Computed values

| formula | case | theory | remark | reaction energy for uptake of the ligand [eV] |
|---|---|---|---|---|
| MgCl2 (10-14) | reaction Mg(NH2)* + Cl* + NH3(g) → Mg(NH2)2* + HCl(g) at a top Mg atom (originally bonded to 5 Cl), 1.56 nm² surface cell | RPBE//r2SCAN+rVV10 | not checked against measurements | 0.99 |
| amorphous AlF3 | reaction Al(HCOO)* + F* + HCOOH(g) → Al(HCOO)2* + HF(g) at a top Al atom (originally bonded to 5 F), 1.39 nm² surface cell | rev-vdW-DF2//r2SCAN+rVV10 | not checked against measurements; a state may be metastable; one site of one small amorphous model | 0.38 |
| amorphous HfO2 with 6.7 F per nm² | reaction Hf* + F* + Hacac(g) → Hf(acac)* + HF(g) at a top Hf atom (originally bonded to 5 F and 1 O), 1.19 nm² cell | RPBE//r2SCAN+rVV10 | not checked against measurements; a state may be metastable; one patch of a glass that a learned potential made; the surface is metastable, as it has a lower form | 0.15 |
| fluorinated α-Al2O3(0001) with 10.2 F/nm² | reaction Al* + F* + SiH4(g) → AlH* + SiH3F(g) at a top Al atom (originally bonded to 3 F and 3 O), 1.37 nm² supercell with the surface rebuilt | rev-vdW-DF2//r2SCAN+rVV10 | not checked against measurements; a state may be metastable; the starting site has a lower form; the surface has many rebuilt forms, and lower ones may exist | 0.61 |
| ZrO2(-111) (monoclinic, fluorinated surface, 18.0 F/nm²) | reaction ZrI* + F* + HI(g) → ZrI2* + HF(g) at a top Zr atom (originally bonded to already come out onto the surface, 6.4 Å from its site, and has 6 F), 1.33 nm² supercell with the surface rebuilt | HSE06-D3(BJ)//r2SCAN+rVV10 | not checked against measurements; a state may be metastable; the surface has many rebuilt forms, and lower ones may exist; the surface is metastable, as it has a lower form | 0.20 |
| β-ZrF4(100) bearing one additional ZrF4 unit | reaction Zr(C2H5)* + F* + C2H6(g) → Zr(C2H5)2* + HF(g) at the added Zr atom (originally bonded to 6 F), 1.54 nm² surface cell | RPBE//r2SCAN+rVV10 | not checked against measurements | 2.63 |
| fluorinated rutile SnO2(110), with 9.3 F per nm² | reaction Sn(acac)* + F* + Sn(acac)2(g) → Sn(acac)2* + SnF(acac)(g) at a top Sn atom (originally bonded to 5 O and 1 F), 1.29 nm² cell | r2SCAN+rVV10 | not checked against measurements; a state may be metastable; sensitive to the slab's thickness | 0.75 |
| HfF4(100) with one added HfF4 unit | reaction Hf* + F* + HI(g) → HfI* + HF(g) at the added Hf atom (originally bonded to 6 F), 1.52 nm² surface cell | r2SCAN+rVV10 | not checked against measurements | 0.39 |
| surface-fluorinated wurtzite ZnO(10-10), θ(F) = 11.9 nm⁻² | reaction Zn(py)* + pyridine(g) → Zn(py)2* (py = pyridine) at a top Zn atom (originally bonded to 4 F and 1 O), 1.34 nm² surface cell | RPBE//r2SCAN+rVV10 | not checked against measurements; a state may be metastable; the surface is metastable, as it has a lower form | -0.42 |
| InF3(01-12) | reaction In(acac)2* + F* + Sn(acac)2(g) → In(acac)3* + SnF(acac)(g) at a top In atom (originally bonded to 6 F), 1.17 nm² cell | rev-vdW-DF2//r2SCAN+rVV10 | not checked against measurements; a state may be metastable; crowded by its periodic images | 0.78 |
| fluorinated β-Ga2O3(010), with 11.6 F per nm² | reaction Ga* + F* + SiH4(g) → GaH* + SiH3F(g) at a top Ga atom (originally bonded to 3 F and 2 O), 1.37 nm² cell | r2SCAN+rVV10 | not checked against measurements; a state may be metastable; the surface is metastable, as it has a lower form | -0.26 |
| 5-fold site on the ScF3(100) surface | reaction ScCl* + F* + HCl(g) → ScCl2* + HF(g) at a top Sc atom (originally bonded to 5 F), 1.62 nm² surface cell | r2SCAN+rVV10 | not checked against measurements; a state may be metastable | 0.31 |